Calculated properties

Compound & Space group & Case & Method & Remark & Surface energy [J/m2] \\
\hline
tetragonal LaRhPdSi2 (100) & No. 119 & 8.3 Å thick film & SevenNet-l3i5 (machine-learned potential) & - & 1.0 \\
trigonal V2Fe (10-10) & No. 164 & 14.0 Å thick film & BEEF-vdW & doubtful: it includes the strain energy of another functional's geometry & 3.1 \\
orthorhombic Rb2PdF3Cl (110) & No. 38 & 8.9 Å thick film & HSE06 & - & 0.2 \\
hexagonal Sc3MnAl3Si2 (10-10) & No. 189 & 22.8 Å thick film & r2SCAN & not the ground state & 1.5 \\
Y5Ru4Ni & P4/mmm & (110) surface, 9.5 Å film & HSE06 & doubtful: it includes the strain energy of another functional's geometry & 1.7 \\
NiAgCu2Al6 & P3m1 & (11-20) surface, 6.2 Å film & HSE06 & doubtful: it includes the strain energy of another functional's geometry & 1.1 \\
monoclinic La2AlSi (110) & No. 11 & 10.0 Å thick film & PET-MAD-S 1.6 (machine-learned potential) & - & 1.2 \\
monoclinic Au2Ag3 (001) & No. 12 & 9.1 Å thick film & r2SCAN+SOC & doubtful: it includes the strain energy of another functional's geometry & 1.1 \\
rhombohedral Y2N (10-11) & No. 166 & 8.9 Å thick film & PBEsol & - & 1.3 \\
hexagonal La3RhPt2In3 (10-10) & No. 189 & 6.6 Å thick film & MACE-MPA-0 (machine-learned potential) & - & 0.9 \\
CsAuC2 & P4/mmm & (110) surface, 6.7 Å film & PBEsol & - & 0.1 \\
orthorhombic LuBiO3 (100) & No. 62 & 9.1 Å thick film & PBEsol & - & 0.9 \\